Crystal; Symmetry; Method; Result
Cs4ZnBi2; C2221; r2SCAN+rVV10; "electron effective mass me* along the c direction 0.17 m0; effective mass of electrons along the crystallographic b axis 0.24 m0; electron effective mass along a 0.24 m0"
hexagonal nickel(II) selenide; -; DFT (r2SCAN); "effective mass of electrons in the (001) plane 0.49 m0; electron effective mass me* along the c direction 0.66 m0"